DFT results

When monoclinic lanthanum nickel copper boride (La2Ni4CuB4) (C2/m) is calculated with r²SCAN, the states at the Fermi level is 0.46 per eV per atom.
We ran r2SCAN+rVV10 on rhombohedral Bi2Te3 (bismuth telluride) (R-3c) and found that its electrons per atom (filled shells, Bi 6s) is 2.0, its band centre from the valence band top (filled shells, Bi 6s) is -10.89 eV, its electrons per atom (filled shells, Bi 6p) is 2.5, its electrons per atom (filled shells, Te 5s) is 1.9, its band centre from the valence band top (filled shells, Te 5s) is -10.65 eV and its electrons per atom (filled shells, Te 5p) is 4.4.
When tetragonal lanthanum zinc aluminum germanide (La2Zn4Al3Ge) (P-4m2) is calculated with r²SCAN, the resistivity times mean free path along worst axis is 38.0 ×10⁻¹⁶ Ω m².
When monoclinic rubidium potassium indium bromide (RbK2In3Br6) (C2/m) is calculated with r2SCAN+rVV10, the field gradient Vzz (Rb) is 1.50 ×10²¹ V/m², the field gradient's asymmetry (Rb) is 0.79, the quadrupole coupling size (Rb) is 4.83 MHz, the highest NQR line (Rb) is 2.66 MHz, the field gradient Vzz (K) is -0.39 ×10²¹ V/m² and the field gradient's asymmetry (K) is 0.15.
When monoclinic calcium ruthenium silicide (Ca2RuSi2) (C2/m) is calculated with r²SCAN, the plasma frequency is 2.79 eV, the rms Fermi velocity is 3.69 ×10⁵ m/s, the resistivity times mean free path is 24.6 ×10⁻¹⁶ Ω m², the lowest plasma frequency is 2.16 eV, the highest plasma frequency is 3.43 eV and the resistivity times mean free path along best axis is 16.9 ×10⁻¹⁶ Ω m².
We ran r²SCAN on triclinic Zn-Ga compound Zn7Ga3 (P-1) and found that its nearest neighbours (Zn–Zn) is 2.50 Å, its nearest neighbours (Ga–Ga) is 2.52 Å and its nearest neighbours (Zn–Ga) is 2.52 Å.
We ran r²SCAN on CrCo2Ni (P4/mmm) and found that its interband ε2 (3 eV) is 18 and its interband ε2 (5 eV) is 5.9.
We ran r²SCAN on Mg8Pt2Ge (Immm) and found that its wavelength (dip in reflectance) is 580 nm and its reflectance (dip in reflectance) is 54 %.
When Ru2HfAl (P4/mmm) is calculated with r²SCAN, the volume is 15.1 Å³/atom.
We ran HSE06 on monoclinic thallium sulfide (Tl4S3) (P21/c) and found that its calculated least direct gap is 1.37 eV, its calculated band gap with spin-orbit coupling is 1.28 eV and its calculated least direct gap with spin-orbit coupling is 1.29 eV.
We ran r²SCAN on tetragonal TiCuGeSi (P4/nmm) and found that its states at the Fermi level per eV per atom of its element (Ti 3d) is 1.10, its states at the Fermi level per eV per atom of its element (Cu 3d) is 0.15, its states at the Fermi level per eV per atom of its element (Ge 4s) is 0.012, its states at the Fermi level per eV per atom of its element (Ge 4p) is 0.29 and its states at the Fermi level per eV per atom of its element (Si 3p) is 0.20.
We ran r²SCAN on tetragonal Y-Ag-Zn-Al compound Y2Ag3ZnAl4 (P-4m2) and found that its reflectance (450 nm) is 49 %, its reflectance (550 nm) is 42 %, its reflectance (633 nm) is 42 % and its reflectance (650 nm) is 45 %.
When V7Fe (I4/mmm) is calculated with r²SCAN, the formation energy is -0.04 eV/atom.
When orthorhombic radium lead selenide (RaPb2Se3) (Immm) is calculated with r2SCAN shifted to the HSE06 gap + SOC, the refractive index at 589 nm (along a) is 4.25, the refractive index at 589 nm (along b) is 4.27 and the refractive index at 589 nm (along c) is 3.94.
We ran r²SCAN on β-stannous pyrophosphate (P-1) and found that its bulk over shear modulus is 1.23, its longitudinal sound speed is 3.02 km/s, its transverse sound speed is 1.88 km/s, its mean sound speed is 2.08 km/s, its Debye temperature is 247 K and its minimum lattice thermal conductivity is 0.60 W/(m K).
We ran r²SCAN on rhombohedral Sr-Cu-Ga compound Sr3Cu2Ga7 (R-3m) and found that its permittivity at 633 nm (ε1) is -11 and its permittivity at 633 nm (ε2) is 18.
When tetragonal radium lanthanum americium oxide (Ra2LaAmO6) (I4/m) is calculated with HSE06, the calculated band gap is 3.28 eV.
When tetragonal sodium yttrium tungsten oxide (Na5YW4O16) (I41/a) is calculated with r²SCAN, the formation energy is -2.53 eV/atom.
When monoclinic strontium gold phosphide (Sr2AuP2) (C2/m) is calculated with r2SCAN+rVV10, the electrons per atom (filled shells, Au 5d) is 9.6, the band centre from the Fermi level (filled shells, Au 5d) is -5.85 eV, the electrons per atom (filled shells, P 3p) is 4.4 and the band centre from the Fermi level (filled shells, P 3p) is -3.21 eV.
When tetragonal scandium cobalt indium carbide (Sc2CoInC) (P4/mmm) is calculated with r²SCAN, the field gradient Vzz (Sc) is -7.89 ×10²¹ V/m², the field gradient's asymmetry (Sc) is 0.20, the quadrupole coupling size (Sc) is 42.0 MHz, the highest NQR line (Sc) is 8.96 MHz, the field gradient Vzz (Co) is -9.54 ×10²¹ V/m² and the field gradient's asymmetry (Co) is 0.04.
We ran r2SCAN+U on tetragonal BaCu4VO(PO4)4 (P4212) and found that its Neel temperature is 10 K, its mean field temperature is 32 K and its Curie Weiss temperature is -43 K.
We ran r2SCAN+U on triclinic Co3O2F4 (P-1) and found that its plasma frequency is 0.19 eV, its rms Fermi velocity is 0.77 ×10⁵ m/s, its lowest plasma frequency is 0.14 eV, its highest plasma frequency is 0.25 eV, its resistivity times mean free path along best axis is 674 ×10⁻¹⁶ Ω m² and its spin polarisation of current is 100 %.
When monoclinic yttrium bismuth selenide (YBi3Se6) (P21/m) is calculated with r2SCAN+rVV10, the mean Bader charge (Y) is 1.96 e, the mean Bader charge (Bi) is 1.14 e and the mean Bader charge (Se) is -0.90 e.
When monoclinic barium cobalt chromium oxide (BaCoCr2O8) (C2/m) is calculated with HSE06, the sizes of the largest moments within atomic spheres (Co) is 2.61 μB.